BLYP run on CaLaIr (I4mm, #107) (remark: doubtful) finished: density of states within about 0.2 eV of the Fermi level = 0.605 states/eV per atom, mean Fermi velocity = 2.261 10⁵ m/s